Calculated properties

Within r²SCAN+rVV10, rhombohedral LuHCl [R-3m, no. 166] is found to have a net magnetic moment μ of 0.00 μB per atom. Within r²SCAN, Y4Pt3Si [Pmn21] is found to have a volume of 22.3 Å3/atom.